r2SCAN ΔSCF predicts that an O atom (neighbours Zn at 1.94 Å (which has 4 O), Zn at 1.95 Å (4 O), Zn at 2.06 Å (5 O), In at 2.51 Å (6 O); 3.32 Å from the defect) at an O vacancy (charge 0; the missing O was bonded to 2 In and 2 Zn; nearest metals In at 1.7 Å, Zn at 1.8 Å, In at 2.4 Å, Ga at 3.0 Å and Zn at 3.5 Å) in a-InGaZnO4 (remark: not checked against measurements; a learned potential made the glass; includes a lasting rearrangement of the glass) has a core-level O 1s binding-energy shift (relative to its element's mean in the defect-free film) of -0.70 eV.